Within r²SCAN, a Ga atom (bonded to 4 O; 2.76 Å from the defect) at an O vacancy holding two H (charge +2; as one H on metal and a hydroxyl; the missing O was bonded to 1 Ga and 2 Zn; nearest metals Ga at 1.8 Å, Zn at 2.5 Å, Zn at 2.8 Å, In at 3.1 Å and Ga at 3.7 Å) in low-density a-InGaZnO4 (ρ = 4.75 g/cm³) (remark: not checked against measurements; a learned potential made the glass; without the cell's charged background, about 0.2 eV higher per unit of positive charge; with the core hole its sign may differ) is found to have an initial-state Ga 1s binding-energy shift (relative to its element's mean in the defect-free film) of 0.20 eV and an initial-state Ga 1s binding-energy shift (relative to the same atom without the defect) of 0.30 eV.